Computed values

## RuTi2 in I4/mmm
DFT (r2SCAN) results
electrons per atom (filled shells, Ti 3d): 2.9
band centre from the Fermi level (filled shells, Ti 3d): -1.54 eV
electrons per atom (filled shells, Ru 4d): 7.4
band centre from the Fermi level (filled shells, Ru 4d): -2.74 eV

## CoMn2Te4 in Fd-3m
DFT (r2SCAN) results
electrons per atom (filled shells, Te 5p): 4.6
band centre from the Fermi level (filled shells, Te 5p): -2.88 eV

## CdO10P2V2 in Fdd2
r2SCAN+U results
electrons per atom (filled shells, O 2p): 5.0
band centre from the valence band top (filled shells, O 2p): -3.84 eV

## PdPt3V12 in Pmmm
DFT (r2SCAN) results
electrons per atom (filled shells, V 3d): 3.9
band centre from the Fermi level (filled shells, V 3d): -1.81 eV
electrons per atom (filled shells, Pd 4d): 9.1
band centre from the Fermi level (filled shells, Pd 4d): -4.50 eV
electrons per atom (filled shells, Pt 5d): 8.7
band centre from the Fermi level (filled shells, Pt 5d): -4.88 eV

## Bi2CNb2 in R-3m
r2SCAN+rVV10 results
electrons per atom (filled shells, Bi 6p): 3.2
band centre from the Fermi level (filled shells, Bi 6p): -2.96 eV

## CaBe2Ge2-type As2CeNi2
DFT (r2SCAN) results
electrons per atom (filled shells, Ce 5d): 2.4
electrons per atom (filled shells, Ce 4f): 1.2
band centre from the Fermi level (filled shells, Ce 4f): -0.48 eV
electrons per atom (filled shells, Ni 3d): 8.9
band centre from the Fermi level (filled shells, Ni 3d): -2.15 eV
electrons per atom (filled shells, As 4s): 1.6

## B4BaF2O6 in Cc
DFT (r2SCAN) results
electrons per atom (filled shells, F 2p): 5.6
band centre from the valence band top (filled shells, F 2p): -3.28 eV

## Bi6In8Sn in R-3
r2SCAN+rVV10 results
electrons per atom (filled shells, In 5s): 1.4
band centre from the Fermi level (filled shells, In 5s): -4.91 eV
electrons per atom (filled shells, In 5p): 1.7
electrons per atom (filled shells, Sn 5s): 1.7
band centre from the Fermi level (filled shells, Sn 5s): -6.67 eV
electrons per atom (filled shells, Sn 5p): 2.3

## LaSi3Y in Cmcm
DFT (r2SCAN) results
electrons per atom (filled shells, La 5d): 2.3
band centre from the Fermi level (filled shells, La 5d): -2.63 eV
electrons per atom (filled shells, La 4f): 0.2
band centre from the Fermi level (filled shells, La 4f): -1.51 eV
electrons per atom (filled shells, Y 4d): 2.2
band centre from the Fermi level (filled shells, Y 4d): -2.10 eV

## H2NSc2 in P-3m1
DFT (r2SCAN) results
electrons per atom (filled shells, Sc 3d): 1.7
band centre from the Fermi level (filled shells, Sc 3d): -3.28 eV
electrons per atom (filled shells, N 2p): 4.2
band centre from the Fermi level (filled shells, N 2p): -3.78 eV
electrons per atom (filled shells, H 1s): 1.3
band centre from the Fermi level (filled shells, H 1s): -5.40 eV

## Ge5Sc2 in Pmmn
DFT (r2SCAN) results
electrons per atom (filled shells, Sc 3d): 2.0
band centre from the Fermi level (filled shells, Sc 3d): -2.06 eV
electrons per atom (filled shells, Ge 4s): 1.4
band centre from the Fermi level (filled shells, Ge 4s): -8.37 eV
electrons per atom (filled shells, Ge 4p): 2.7
band centre from the Fermi level (filled shells, Ge 4p): -3.25 eV

## AgNpBr5 in C2/c
r2SCAN+U results
electrons per atom (filled shells, Ag 4d): 9.9
band centre from the valence band top (filled shells, Ag 4d): -1.80 eV
electrons per atom (filled shells, Np 6d): 2.2
electrons per atom (filled shells, Np 5f): 3.8
band centre from the valence band top (filled shells, Np 5f): -1.41 eV
electrons per atom (filled shells, Br 4p): 5.3

## Mo2O11PbSe2 in P-1
r2SCAN+rVV10 results
electrons per atom (filled shells, Pb 6s): 1.9
band centre from the valence band top (filled shells, Pb 6s): -4.91 eV
electrons per atom (filled shells, Pb 6p): 0.8
band centre from the valence band top (filled shells, Pb 6p): -3.47 eV
electrons per atom (filled shells, Mo 4d): 3.4
band centre from the valence band top (filled shells, Mo 4d): -4.41 eV

## AgAl2Cl8K in R-3
r2SCAN+rVV10 results
electrons per atom (filled shells, K 3p): 6.0
band centre from the valence band top (filled shells, K 3p): -12.44 eV
electrons per atom (filled shells, Ag 4d): 9.9
band centre from the valence band top (filled shells, Ag 4d): -1.25 eV
electrons per atom (filled shells, Al 3p): 1.5
electrons per atom (filled shells, Cl 3p): 5.5

## Al4Se7Sn in Pmn21
r2SCAN+rVV10 results
electrons per atom (filled shells, Al 3p): 1.7
electrons per atom (filled shells, Sn 5s): 1.9
band centre from the valence band top (filled shells, Sn 5s): -5.29 eV
electrons per atom (filled shells, Sn 5p): 1.6
electrons per atom (filled shells, Se 4p): 4.6
band centre from the valence band top (filled shells, Se 4p): -2.33 eV

## PtY5 in C2/m
DFT (r2SCAN) results
electrons per atom (filled shells, Y 4d): 2.0
band centre from the Fermi level (filled shells, Y 4d): -1.29 eV
electrons per atom (filled shells, Pt 5d): 9.0
band centre from the Fermi level (filled shells, Pt 5d): -3.68 eV

## C6H16Ag2Br4N2 in P21/c
r2SCAN+rVV10 results
electrons per atom (filled shells, Ag 4d): 9.9
band centre from the valence band top (filled shells, Ag 4d): -2.21 eV
electrons per atom (filled shells, C 2p): 2.9
band centre from the valence band top (filled shells, C 2p): -5.66 eV
electrons per atom (filled shells, N 2p): 3.5
band centre from the valence band top (filled shells, N 2p): -8.34 eV

## La2Ni2In3 in C2/m
DFT (r2SCAN) results
electrons per atom (filled shells, La 5d): 2.3
band centre from the Fermi level (filled shells, La 5d): -1.98 eV
electrons per atom (filled shells, La 4f): 0.2
band centre from the Fermi level (filled shells, La 4f): -1.34 eV
electrons per atom (filled shells, Ni 3d): 8.9
band centre from the Fermi level (filled shells, Ni 3d): -1.67 eV

## CrLaO6Pd in P-31c
DFT (r2SCAN) results
electrons per atom (filled shells, Cr 3d): 3.9
band centre from the valence band top (filled shells, Cr 3d): -3.78 eV
electrons per atom (filled shells, O 2p): 4.8
band centre from the valence band top (filled shells, O 2p): -3.24 eV

## P4Pd4Zr3 in Pm
DFT (r2SCAN) results
electrons per atom (filled shells, Zr 4d): 3.0
band centre from the Fermi level (filled shells, Zr 4d): -3.14 eV
electrons per atom (filled shells, Pd 4d): 9.2
band centre from the Fermi level (filled shells, Pd 4d): -3.93 eV
electrons per atom (filled shells, P 3p): 3.8
band centre from the Fermi level (filled shells, P 3p): -4.24 eV

## AuMg3 in P63cm
DFT (r2SCAN) results
electrons per atom (filled shells, Au 5d): 9.8
band centre from the Fermi level (filled shells, Au 5d): -5.28 eV

## CuGe2In3Y3 in P-62m
DFT (r2SCAN) results
electrons per atom (filled shells, In 5p): 2.2
band centre from the Fermi level (filled shells, In 5p): -3.42 eV
electrons per atom (filled shells, Ge 4s): 1.3
band centre from the Fermi level (filled shells, Ge 4s): -8.86 eV
electrons per atom (filled shells, Ge 4p): 3.0
band centre from the Fermi level (filled shells, Ge 4p): -2.88 eV

## Ga2Y3Zn in P-3m1
DFT (r2SCAN) results
electrons per atom (filled shells, Ga 4p): 2.4
band centre from the Fermi level (filled shells, Ga 4p): -1.95 eV

## NiPtTe2 in P3m1
r2SCAN+rVV10 results
electrons per atom (filled shells, Te 5p): 4.1
band centre from the Fermi level (filled shells, Te 5p): -3.74 eV